Simulation summary

Task: estimate the DFT (r2SCAN) result for WCu₅ (Amm2, no. 38) ((100)-plane biaxial strain: -4.5%, cell clamped out of plane).
Answer: nearest-neighbor distance averaged over all atoms 2.404 angstrom, shortest W nearest-neighbour distance 2.406 angstrom and maximum first-shell W–neighbour separation r_max 2.590 angstrom